Simulation summary

RhVO₄ in No. 63 by r²SCAN with spin–orbit coupling -> r2SCAN band gap with spin-orbit coupling 0.77 eV
C5H10Cl4N3O2P3 in P-1 by r²SCAN with spin–orbit coupling -> r2SCAN band gap with spin-orbit coupling 4.71 eV
cubic perovskite CsCdF₃ by r²SCAN with spin–orbit coupling -> r2SCAN band gap with spin-orbit coupling 4.14 eV
Fr2AgSbBr6 in Fm-3m by r²SCAN with spin–orbit coupling -> r2SCAN band gap with spin-orbit coupling 1.04 eV
K₂Ag₂ThS₄ in No. 12 by r²SCAN with spin–orbit coupling -> r2SCAN band gap with spin-orbit coupling 1.86 eV
Sr₂RhPaO₆ in No. 225 by r²SCAN with spin–orbit coupling -> r2SCAN band gap with spin-orbit coupling 2.13 eV
Cs2TlBi in P21/m by r²SCAN with spin–orbit coupling -> r2SCAN band gap with spin-orbit coupling 0.30 eV
Cs2KAlH6 in Fm-3m by r²SCAN with spin–orbit coupling -> r2SCAN band gap with spin-orbit coupling 3.50 eV
C₁₈H₁₄N₄O₂S in No. 2 by r²SCAN with spin–orbit coupling -> r2SCAN band gap with spin-orbit coupling 1.57 eV
C8H12IN3 in P-1 by r²SCAN with spin–orbit coupling -> r2SCAN band gap with spin-orbit coupling 3.43 eV
C₁₁H₁₂ClFN₂O₂ in No. 2 by r²SCAN with spin–orbit coupling -> r2SCAN band gap with spin-orbit coupling 3.02 eV
MgI₂·8H₂O in No. 64 by r²SCAN with spin–orbit coupling -> r2SCAN band gap with spin-orbit coupling 4.25 eV
C₁₀H₈N₆ in No. 4 by r²SCAN with spin–orbit coupling -> r2SCAN band gap with spin-orbit coupling 3.22 eV
Rb₂KRhF₆ in No. 225 by r²SCAN with spin–orbit coupling -> r2SCAN band gap with spin-orbit coupling 2.71 eV
Tl₂TeF in No. 12 by r²SCAN with spin–orbit coupling -> r2SCAN band gap with spin-orbit coupling 1.05 eV
LiGaGeO₄ in No. 148 by r²SCAN with spin–orbit coupling -> r2SCAN band gap with spin-orbit coupling 3.56 eV
NaHAt in No. 2 by r²SCAN with spin–orbit coupling -> r2SCAN band gap with spin-orbit coupling 3.14 eV
Bi₃AsSe₃ in No. 11 by r²SCAN with spin–orbit coupling -> r2SCAN band gap with spin-orbit coupling 0.00 eV
CsTaSiS₅ in No. 2 by r²SCAN with spin–orbit coupling -> r2SCAN band gap with spin-orbit coupling 1.18 eV
ordered KBr₀.₂Cl₀.₈ in No. 12 by r²SCAN with spin–orbit coupling -> r2SCAN band gap with spin-orbit coupling 5.39 eV
C₁₁H₁₄N₂O₄ in No. 2 by r²SCAN with spin–orbit coupling -> r2SCAN band gap with spin-orbit coupling 1.98 eV
La₂ZrN₂Te₂ in No. 139 by r²SCAN with spin–orbit coupling -> r2SCAN band gap with spin-orbit coupling 0.54 eV
Rb₂Si₂S₅ in No. 15 by r²SCAN with spin–orbit coupling -> r2SCAN band gap with spin-orbit coupling 3.74 eV
CaAl2Cl8 in I41/acd by r²SCAN with spin–orbit coupling -> r2SCAN band gap with spin-orbit coupling 6.25 eV
ZrHSeI in No. 160 by r²SCAN with spin–orbit coupling -> r2SCAN band gap with spin-orbit coupling 1.74 eV
ordered SrTe₀.₅S₀.₅ in No. 194 by r²SCAN with spin–orbit coupling -> r2SCAN band gap with spin-orbit coupling 1.75 eV
K₃CaCd₂F₉ in No. 164 by r²SCAN with spin–orbit coupling -> r2SCAN band gap with spin-orbit coupling 4.89 eV
Li₂SrAsH in No. 63 by r²SCAN with spin–orbit coupling -> r2SCAN band gap with spin-orbit coupling 1.56 eV
C₁₆H₂₂N₁₀O₁₀ in No. 2 by r²SCAN with spin–orbit coupling -> r2SCAN band gap with spin-orbit coupling 2.89 eV
RbNa2SbF6 in R3 by r²SCAN with spin–orbit coupling -> r2SCAN band gap with spin-orbit coupling 5.05 eV
Y₂SiBr₂ in No. 164 by r²SCAN with spin–orbit coupling -> r2SCAN band gap with spin-orbit coupling 0.15 eV
Ca4NF5 in Immm by r²SCAN with spin–orbit coupling -> r2SCAN band gap with spin-orbit coupling 2.77 eV